[PBEsol ΔSCF on HSE06 geometries] amorphous-Al2O3/β-Ga2O3(-201) stack, O atom (bonded to 2 Al at 1.80 to 1.83 Å and 1 Ga at 1.95 Å; 2.6 Å from the defect's centre; 1.2 Å into the amorphous Al2O3 from the interface) at an O vacancy (charge 0; 0.8 Å into the β-Ga2O3 from the interface) in a stack (remark: atoms' shifts narrowly missed their lab check; one small model of the interface; the glass has partly ordered): O 1s binding energy shift with respect to the same atom without the defect = 0.26 eV, initial-state contribution to the O 1s core-level shift relative to the same atom without the defect = 0.41 eV, final-state (screening) contribution to the O 1s binding energy shift relative to the same atom in the defect-free structure = -0.15 eV
[RPBE] Ir at the Σ17 (530)[001] symmetric tilt grain boundary in bcc Mo, one solute atom per 0.87 nm² (remark: the same calculation in r2SCAN missed its lab check): lowest segregation energy, referenced to a substitutional site in bulk Mo (negative values favour segregation) = -1.25 eV
[transition-state theory on PBEsol with r2SCAN+rVV10's prefactor] single Ir adatom at a densely packed step edge of W(110) (remark: the same calculation in r2SCAN+rVV10 missed its lab check on barriers): rate constant k(25 °C) per path for terrace hops = 1.8e-05 s⁻¹, rate constant k(100 °C) per path for terrace hops = 0.041 s⁻¹
[transition-state theory on PBEsol] a single Re adatom on Al(111) (remark: the same calculation in r2SCAN+rVV10 missed its lab check on barriers; the adatom is metastable, as it's lower once it enters or rearranges the surface; functionals disagree on its spin; the prefactor is assumed, and may be tenfold off): hopping rate per path in the easiest direction at 25 °C = 7.4e+08 s⁻¹, hopping rate per path in the easiest direction at 100 °C = 5.7e+09 s⁻¹, hopping rate per path in the easiest direction at 250 °C = 6.3e+10 s⁻¹, hopping rate per path in the easiest direction at 400 °C = 2.6e+11 s⁻¹
[DFT-HSE06] Ga_Si near the Si3N4/Al0.25Ga0.75N heterointerface on the polar faces, 2.8 Å into the amorphous Si3N4 from interface 2, the N face, (000-1), of Al0.25Ga0.75N against Si3N4, at a site bonded to 4 N (remark: one site in one model; one charge is only metastable; the glass itself may hold the carrier; not converged with the cell's size; this method missed its lab check): Et − Ev (-1/-3), Al0.25Ga0.75N = 4.67 eV, Ec − E(-1/-3), Al0.25Ga0.75N = -0.95 eV, ε(-1/-3) − E_VBM, a-Si3N4 = 4.07 eV, depth of the (-1/-3) defect level below the conduction band edge of amorphous Si3N4 = 0.38 eV, Et − Ev (-2/-3), Al0.25Ga0.75N = 4.27 eV, Ec − E(-2/-3), Al0.25Ga0.75N = -0.55 eV
[DFT-PBEsol] 3C-CSi, point defect I_C, charge +1 (remark: from a small supercell, whose images affect the defect strongly): I self-force constant (same in all directions) = 17.6 eV/Å²
[r2SCAN+rVV10] MgO(111) (hydroxylated, initial bridging OH: 13.1 nm⁻², OH replaced by Br: 9.8 nm⁻²), 0.92 nm² cell (remark: a rebuilt layer, which a real surface needn't reach): valence band maximum of the slab's upper half relative to vacuum = -7.23 eV, CBM of the slab's upper half vs. vacuum = -3.22 eV
[RPBE] a single Nb adatom on Rh(111) (remark: the same calculation in r2SCAN+rVV10 missed its lab check on metal adatoms): adsorption energy referenced to the isolated gas-phase atom (negative if bound) = -6.373 eV
[r2SCAN+rVV10] substrate-free film of 6 cation layers cut parallel to (0001) from a wurtzite-type ZnO crystal (P63mc), 2×2 cell, with 3 × (F⁻ added on the positive face and H⁺ added on the negative face) per 36 Å² cell (remark: not checked against measurements): average M–F_3c bond length on the positive polar face = 2.12 angstrom, mean Bader charge of 3-coordinate fluorine at the positively polarised face = -0.76 e, average M–O_4c bond length on the positive polar face = 2.00 angstrom, mean Bader charge of 4-coordinate oxygen at the positively polarised face = -1.20 e
[transition-state theory on rev-vdW-DF2 with r2SCAN+rVV10's prefactor] single Pd adatom on clean NiSi(010) (Pnma setting with b as the shortest axis) (remark: the same calculation in r2SCAN+rVV10 missed its lab check on barriers; the thin slab distorts; the surface is metastable, as it has a lower form): surface-diffusion hop rate per path, second-lowest-barrier direction, 25 °C = 9.3e-16 s⁻¹, surface-diffusion hop rate per path, second-lowest-barrier direction, 100 °C = 3.4e-10 s⁻¹, surface-diffusion hop rate per path, second-lowest-barrier direction, 250 °C = 0.00076 s⁻¹, surface-diffusion hop rate per path, second-lowest-barrier direction, 400 °C = 2.5 s⁻¹
[r2SCAN with semicore states] amorphous ternary oxide containing gallium and zinc in a mole ratio of 1 to 2, Zn atom (bonded to 4 O at 1.95 to 2.00 Å), defect-free, quenched sample 6 (remark: such values missed their lab check; a learned potential made the glass; the sign means little, as η is near 1): ⁶⁷Zn quadrupole coupling constant (C_Q) = -17.1 MHz
[RPBE//rev-vdW-DF2] Ir(CH2CCH2) on Ir(111) with 5.8 preadsorbed N atoms per nm², 1.03 nm² cell (remark: the same calculation in rev-vdW-DF2 missed its lab check on clean surfaces): ΔEf (vs. Ir(s), CH4(g), H2(g)) = 5.34 eV, ΔΔE_ads vs. clean surface (positive = weaker binding) = 0.61 eV
[DFT-HSE06] AlN, (Mg_Al–Y_Al) defect complex, charge +1, spin 1, about C1 symmetry, nucleus: Al with 4 N at 1.86 to 1.90 Å, 3.66 Å from the atom with the most spin (remark: the isotropic part lacks core polarization): smallest-magnitude principal value of the ²⁷Al hyperfine tensor = -12.7 MHz, aluminum-27 A-tensor principal value ranked second by magnitude = -13.7 MHz, largest-magnitude principal value of the ²⁷Al hyperfine tensor = -14.1 MHz
[LC-ωPBE-D3(BJ)/SMD//B3LYP-D4 with no outer waters] aqueous conversion of [Si(C3H2O4)2(OH)2]²⁻ (octahedral, singlet, ligand bound by 4 carboxyl O) to [Si(C3H2O4)(C3H3O4)(OH)3]²⁻ (trigonal bipyramidal, singlet, ligand bound by 2 carboxyl O, protonated at carboxyl O), balanced by liquid water; ligand, in any protonation state: malonate (remark: not checked against measurements): change in standard Gibbs free energy at 25 °C = 25.0 kJ/mol
[r2SCAN ΔSCF on HSE06 geometries] HfO2/SiO2/Si(001), O atom (bonded to 2 Si at 1.64 to 1.65 Å with an angle of 144°; 3.6 Å from the defect's centre; 2.4 Å into the amorphous SiO2 from the Si/SiO2 interface at the channel's lower face) at an O vacancy (charge 0; 0.2 Å into the Si from the Si/SiO2 interface at the channel's lower face) in a stack (remark: atoms' shifts narrowly missed their lab check; one small model of the interface): O 1s binding energy shift with respect to the same atom without the defect = 0.04 eV
[binary-encounter-Bethe (BEB) theory on G0W0 levels//ωB97X-D3(BJ)] gaseous HNMe2, name: dimethylamine (remark: this method missed its lab check): maximum of the total ionization cross section σ_ion(E) for electron collisions = 8.86 Å²